Computed values

* Pd-substituted RuAl(100) (Al-terminated, one Al → Pd, site depth 5.8 Å): rev-vdW-DF2 signed vertical distance of Pd above the clean slab's top atoms -5.77 Å, displacement Δr of Pd from its nominal lattice site 0.02 Å, nearest Pd–Ru separation 2.61 Å, nearest Pd–Al separation 2.97 Å, Bader charge of the palladium atom -0.31 e, maximum host-atom displacement Δr_max 0.05 Å
* gas-phase reaction Y(OMe)3 + H2O → Y(OH)(OMe)2 + MeOH: transition-state theory on ωB97M(2)//PBE0-D3(BJ) (remark: not checked against measurements; the saddle lies below the separated products; the reactants first form a complex; the barrier from the reactants' complex may be much higher) log10(k_obs/s⁻¹) under pseudo-first-order conditions, 100 Pa co-reactant, 200 °C 6.7, log10(k_obs/s⁻¹) under pseudo-first-order conditions, 100 Pa co-reactant, 300 °C 6.8
* an extra Mo atom in amorphous Nb2O5, charge +6, mean over cells: HSE06 on r²SCAN geometries (remark: not checked against measurements; a learned potential made the glass; a saddle is unconfirmed; a lower path may be missing) overall barrier to travel 10 Å from the most stable position 4.59 eV
* Al atom inserted into amorphous InGaZnO4, charge +3, Fermi level at mid-gap, mean over cells' lowest sites: DD-PBE0 on r²SCAN geometries (remark: not checked against measurements; a learned potential made the glass) solution energy (atomic Al reference) -10.94 eV
* wurtzite AlN with La on 16.7% of the cation sites, with the dopants filling adjacent basal planes in turn, stress-free, Al40La8N48 cell, single domain: DFT-LDA (remark: the same calculation in r2SCAN+rVV10 missed its lab check) d33,f (clamped film, along c) 5.83 pm/V
* amorphous In-Ga oxide (In:Ga = 1:1), O atom (neighbours Ga at 1.83 Å (which has 4 O), Ga at 1.92 Å (4 O), In at 2.12 Å (5 O); 3.94 Å from the defect) at an O vacancy (charge +2; the missing O was bonded to 1 In and 2 Ga; nearest metals Ga at 1.7 Å, Ga at 1.8 Å, In at 2.1 Å, Ga at 3.0 Å and Ga at 3.2 Å): LAK with a full core hole on r²SCAN geometries (remark: such values missed their lab check; a learned potential made the glass) defect-induced shift of the same atom's O K-edge onset 0.38 eV, centre-of-gravity shift of the O K-edge absorption spectrum with respect to the same atom in the defect-free cell -0.33 eV
* hexagonal boron nitride, C_N: HSE (remark: a charge may not be stable; not checked against measurements) highest stable charge state 1 e
* a free-standing (10-10) film of 6 cation layers cut from wurtzite (P63mc) ZnO, at +2% biaxial strain, bare: r²SCAN+rVV10 (remark: not checked against measurements; the k-mesh can miss a band edge) ionisation energy I (mean of top and bottom faces) 5.94 eV, electron affinity E_vac − E_C (avg. of both sides) 4.76 eV, computed energy gap (counting any surface states) 1.17 eV
* titanium mononitride (TiN) in Fm-3m, cubic, B on N's site at the coherent twin boundary through the cations on (111): r²SCAN (remark: not checked against measurements; the reference site may not be converged) E_seg at the site nearest the fault plane, negative for binding -0.011 eV, segregation energy at the lowest-energy site near the fault (negative = bound) -0.030 eV, Δγ per 1% of sites (dilute random solution estimate) 1.9 mJ/m²
* the reaction MoO(acac)2(OH)* → MoO2(acac)2* + H* on Mo(321), acac: acetylacetonate: harmonic transition-state theory on RPBE//rev-vdW-DF2 log10(k_f/s⁻¹) at 200 °C 9.7, log10(k_f/s⁻¹) at 300 °C 10.3, log10(k_f/s⁻¹) at 400 °C 10.8
* IrAl in Pm-3m, N trapped at a vacancy of Al, N next to 3 Al and 2 Ir: PBEsol on rescaled r²SCAN geometries (remark: not checked against measurements; the real crystal is probably full of vacancies, unlike this ideal one) ZPE-uncorrected E_bind(N_i–vacancy) with attraction taken as positive 0.10 eV, energy released when the vacancy captures an interstitial N atom (positive if exothermic, with r²SCAN zero-point correction) 0.09 eV
* amorphous oxide with a metal composition of In:Ga:Zn = 3:1:1, In atom (bonded to 5 O; 3.74 Å from the defect) at an O vacancy holding one H (charge -1; as H on metal; the missing O was bonded to 2 In and 2 Zn; nearest metals Ga at 1.6 Å, In at 1.6 Å, Zn at 2.1 Å, Ga at 3.2 Å and Zn at 3.4 Å): r²SCAN (remark: such values missed their lab check, which had only other elements; a learned potential made the glass; it may ionize in a larger cell; metals trap two of the electrons, and in HSE06 such forms are almost never as stable as charge +1) ¹¹⁵In quadrupolar coupling constant C_Q 317 MHz, asymmetry parameter η of the electric field gradient tensor 0.85